Computed values

Task: estimate the harmonic transition-state theory on r2SCAN+rVV10//rev-vdW-DF2 result for the reaction Ru(cymene)(chd)* → Ru(cyclo[CH2CHCHCHCHCH])(cymene)* + H* on Ru(0001) precovered with 7.5 O per nm² (1.59 nm² cell, chd: 1,3-cyclohexadiene, cymene: p-cymene) (remark: the same calculation in rev-vdW-DF2 missed its lab check on clean surfaces' barriers; includes a transfer of charge that depends on the cell, and is probably overstated; may be too fast, as any rise to the separated fragments isn't counted).
Answer: log10 of the forward rate constant in s⁻¹ (200 °C) 9.3, log10 of the forward rate constant in s⁻¹ (300 °C) 9.9 and log10 of the forward rate constant in s⁻¹ (400 °C) 10.3

Q: What does DFT (r2SCAN) give for SiGe (F-43m) with V on 6.25% of the Si sites (1.5×10²¹ cm⁻³) (ordered alloy, periodic array of neutral dopants, at the undoped r2SCAN lattice, no spin-orbit coupling) (remark: not checked against measurements)?
A: The mean energy of the majority-spin V d level in the conduction band (above the valence band edge) is 1.31 eV, the bottom of the majority-spin V d level in the conduction band (above the valence band edge) is 0.97 eV, the top of the majority-spin V d level in the conduction band (above the valence band edge) is 1.92 eV, the filling of the majority-spin V d level in the conduction band is 0.0 % and the share on V of the majority-spin V d level in the conduction band is 54 %.

Q: What does RPBE on rescaled r2SCAN geometries give for an added oxygen atom in amorphous Ti$_{42}$Si$_8$N$_{50}$ (in one cell, at the highest saddle of the easiest endless path, with nearby atoms Ti 2.01, Si 2.02, Ti 2.03 Å away, without zero-point energy) (remark: not checked against measurements; a most stable site has a host atom moved to another place, and a lower one may have been missed; for H in metallic glasses such barriers are mostly above the measured ones; a learned potential made the glass)?
A: The activation energy of diffusion is 2.39 eV.

Q: What does PBEsol on r2SCAN geometries give for Y migration by the vacancy mechanism in OsAl (Pm-3m) (on Al's site, paired with a vacancy of Al) (remark: the same calculation in r2SCAN missed its lab check; an upper bound)?
A: The activation energy of diffusion at a fixed vacancy concentration is 3.65 eV.

Q: What does HSE06 ΔSCF on r2SCAN+rVV10 geometries give for a surface Al atom (bonded to 3 O, and to O of the adsorbate; 0.6 Å below the adsorbate-free surface's top heavy atom) beside reacted EtOH (split into C2H5O (on Al) and H (on O)) on bare, unpassivated amorphous Al$_2$O$_3$ (areal coverage of 0.90 per square nanometer) (remark: one small patch, and a learned potential made the glass; its calibration, in a metal, may not carry over; other products may be lower)?
A: The core-level Al 2p3/2 binding energy (from the vacuum level of the adsorbate-free surface, calibrated to one measured line) is 79.93 eV.

Q: What does DFT (r2SCAN) give for P-doped InAs (F-43m, 5.6×10²⁰ cm⁻³, 3.12% of As sites substituted) (r2SCAN+rVV10-optimized lattice of the undoped material, ordered uncharged dopants) (remark: not checked against measurements)?
A: The mean linear lattice strain if the cell were freed is -0.105 %, the linear lattice strain per dopant density is -1.89 Å³ and the calculated change in the band gap from the dopants' lattice strain alone is 0.017 eV.

Q: What does DFT (r2SCAN) give for Y on C's site in C (Fd-3m) (net spin 1 μB at charge 0 and 0 μB at charge -1) (remark: such energies were too low in their lab check)?
A: The vertical emission energy if radiative (electron capture at charge 0) is 2.06 eV, the vertical photoionization energy (electron release from charge -1) is 2.86 eV, the vertical emission energy if radiative (hole capture at charge -1) is 1.50 eV and the vertical photoionization energy (hole release from charge 0) is 2.30 eV.

Q: What does optB88-vdW//rev-vdW-DF2 give for the reaction SiH3CH3* → SiH2CH3* + H* on Si-terminated tetragonal WSi2(112) precovered with 4.8 CH3 per nm² (1.24 nm² cell) (remark: the same calculation in rev-vdW-DF2 missed its lab check on clean surfaces' barriers; the surface itself rearranges; the layer rearranges into a higher form than its reference, and a lower one may exist; the barrier may be too low, as DFT didn't follow the whole path; DFT didn't follow the whole path; it binds differently on the clean surface)?
A: The energy of the transition state less that on the clean surface, both relative to the gas is 0.55 eV.

Task: estimate the rev-vdW-DF2 result for SiHCl3 adsorbed on Co/Si-terminated CoSi(100) precovered with 4.3 PF3 per nm² (1.17 nm² cell) (remark: this method missed its lab check on clean surfaces; an adsorbed state may be short-lived; a pose with a barely broken bond is lower; it may split as it lands; it binds differently on the clean surface).
Answer: change in adsorption energy from the clean surface (positive if weaker) 0.55 eV

Q: What does LAK on r2SCAN geometries give for a 3C-SiC crystal (F-43m) with 1.5×10²¹ cadmium atoms per cubic centimeter incorporated on 3.12% of its carbon sites (without spin-orbit coupling, periodic arrangement of neutral dopant atoms, undoped bulk r2SCAN cell dimensions) (remark: not checked against measurements; its carriers are neither clearly free nor bound)?
A: The mean energy of the minority-spin Cd p level in the conduction band (above the valence band edge) is 2.86 eV, the bottom of the minority-spin Cd p level in the conduction band (above the valence band edge) is 2.70 eV, the top of the minority-spin Cd p level in the conduction band (above the valence band edge) is 3.10 eV, the filling of the minority-spin Cd p level in the conduction band is 0.0 % and the share on Cd of the minority-spin Cd p level in the conduction band is 28 %.

Task: estimate the r2SCAN+rVV10 result for the etch step (*Ge)GeH2(OH) + HF(g) + H2O(g) → *GeH + GeH2F(OH)(g) + H2O(g) (HF breaking the last Ge-Ge back bond, with H2O as the proton's relay) on Ge(111) surface with each topmost Ge atom bonded to one H atom (simulation box with 1.25 nm² in-plane area).
Answer: zero-point correction to the activation barrier (from the adsorbed state) -0.01 eV, zero-point correction to the transition-state energy (relative to the separated reactants) 0.16 eV, zero-point correction to the co-adsorption energy of both molecules before reaction 0.17 eV and zero-point correction to the reaction energy (from the separated reactants to the separated products) -0.01 eV

Task: estimate the HSE06 on r2SCAN geometries result for a Zn atom (bonded to 4 O at 1.92 to 1.99 Å) in amorphous In-Zn oxide (In:Zn = 2:1) (defect-free, quenched sample 4) (remark: such values missed their lab check; a learned potential made the glass).
Answer: quadrupole coupling C_Q of ⁶⁷Zn -8.6 MHz

Q: What does RPBE on rescaled rev-vdW-DF2 geometries give for interstitial H in the W(100) subsurface (H: 1.2 at./nm², strongest-binding site 2.15–4.3 Å deep)?
A: The absorption energy (H taken from gaseous ½ H2, negative if exothermic) is 0.95 eV.

Task: estimate the hybrid DFT (HSE06) result for Al$_{\mathrm{Si}}$–S$_{\mathrm{O}}$ in low quartz (SiO$_2$) (charge +2, spin 1/2, about C1 symmetry, nucleus: Si with 3 O at 1.58 to 1.59 Å and 1 S at 2.35 Å, 2.35 Å from the atom with the most spin) (remark: the isotropic part lacks core polarization).
Answer: isotropic ²⁹Si hyperfine coupling a 19.4 MHz and axial ²⁹Si hyperfine coupling b (A∥ = a + 2b) 0.72 MHz

Task: estimate the ωB97X-D3(BJ) result for the reactant complex of the gas-phase protolysis Nb(CH3O)Cl4 + CH3OH → Nb(CH3O)2Cl3 + HCl (singlet).
Answer: H-Cl distance (bond that the reaction forms) 2.45 Å and H-Cl Mayer bond order (bond that the reaction forms) 0.03

Q: What does r2SCAN + T-matrix and Boltzmann transport give for the point defect Al$_{\mathrm{C}}$ in 4H-SiC (Al_C(h) in 4H, charge state +3, 2 unpaired e⁻, off-center, interstitial–vacancy-pair-like, phonon scattering by free carriers omitted, orientationally averaged) (remark: this method missed its lab check on dopants that give free carriers; the defect's scattering is probably a little low; leaves out scattering by the defect's spin or reorientation)?
A: The threshold defect concentration (lowering the lattice thermal conductivity at 300 K by 10%) is 1.8e+18 cm⁻³ and the threshold defect concentration (lowering the lattice thermal conductivity at 300 K by 50%) is 3.8e+19 cm⁻³.

Task: estimate the binary-encounter-Bethe (BEB) theory on G0W0 levels//ωB97X-D3(BJ) result for gaseous CF3C≡CF (name: tetrafluoropropyne) (remark: not checked against measurements).
Answer: total electron-impact ionization cross section at 200 eV 8.37 Å², total electron-impact ionization cross section at 500 eV 5.47 Å² and total electron-impact ionization cross section at 1000 eV 3.47 Å²

Task: estimate the r2SCAN+rVV10 result for a single Rh adatom on bare monoclinic HfO2(-111) (remark: this method missed its lab check on metal adatoms; the adatom is metastable, as it's lower once it enters or rearranges the surface).
Answer: adsorption energy from the free atom (negative if bound) -2.793 eV

Task: estimate the RPBE result for zirconium diffusion along the CSL heterointerface of Cu(111) and Al-terminated α-phase Al$_2$O$_3$(0001) (13:4 lattice match, 13.9° rotation, strains of -4.2% and -4.2% in Al$_2$O$_3$) (remark: the same calculation in r2SCAN missed its lab check; an idealized interface; metastable, as the host can rebuild around the defect; the cell's two interfaces act on each other across the thin layer).
Answer: activation energy including any defect formation (along [-101]) 2.24 eV, activation energy including any defect formation (along [1-21]) 2.24 eV, activation energy in the easiest direction minus the bulk's 0.86 eV and activation energy in the easiest direction minus the bulk's, plus the segregation energy -1.60 eV

Task: estimate the DFT (r2SCAN) result for a Zn atom (neighbours O at 1.84, 1.91 and 1.92 Å; nearest metal Zn at 2.98 Å; 2.73 Å from the defect) at interstitial H (charge +1; as a hydroxyl; nearest metals Zn at 2.4 Å, In at 2.5 Å, Zn at 2.5 Å, In at 2.6 Å and Zn at 2.7 Å) in a-InGaZnO (In:Ga:Zn = 1:1:4) (remark: not checked against measurements; a learned potential made the glass; includes a lasting rearrangement of the glass; without the cell's charged background, about 0.2 eV higher per unit of positive charge; with the core hole its sign may differ).
Answer: initial-state Zn 1s binding-energy shift (relative to its element's mean in the defect-free film) 0.52 eV and initial-state Zn 1s binding-energy shift (relative to the same atom without the defect) 0.34 eV

Q: What does BEEF-vdW on rescaled rev-vdW-DF2 geometries give for outward diffusion of B at the stepped Rh(211) surface (1.4 B atoms/nm², from its most stable site 2.15 to 4.3 Å deep to that up to 2.15 Å deep) (remark: not checked against measurements)?
A: The overall barrier (without zero-point energy) is 1.77 eV.

Q: What does r2SCAN on HSE06 geometries give for C$_{\mathrm{N}}$–C$_{\mathrm{N}}$ in h-BN (at the measured lattice, charge -1, spin 1/2, about C2v symmetry, nucleus: B with 2 N at 1.45 to 1.46 Å and 1 C at 1.50 Å, 1.5 Å from the atom with the most spin, mean of 2 alike)?
A: The quadrupole coupling eQVzz/h of ¹¹B is 4.16 MHz and the net spin on the atom (in its Voronoi cell) is 0.050 electrons.

Q: What does DD-PBE0 on HSE06 geometries give for Ga on Si's site next to a vacancy of Si in zinc-blende SiGe (F-43m) (an ordered alloy, charge 0, spin 1/2, about C1 symmetry, nucleus: Si with 4 Ge at 2.39 to 2.43 Å, 5.95 Å from the atom with the most spin)?
A: The net spin on the atom (in its Voronoi cell) is 0.038 electrons.

Q: What does hybrid DFT (HSE06) give for Al on Si's site near the interface of SiO2 on the polar faces of Al0.25Ga0.75N (1.3 Å into the amorphous SiO2 from interface 2, the N face, (000-1), of Al0.25Ga0.75N against SiO2, at a site bonded to 1 N + 3 O) (remark: one site in one model; this method missed its lab check; includes rebonding)?
A: The vertical level above valence band of Al0.25Ga0.75N (charge 0 to -1) is 2.75 eV, the relaxation energy after the vertical transition (charge 0 to -1) is 1.93 eV and the mass-weighted displacement ΔQ between the charge states (0/-1) is 11.0 amu^½ Å.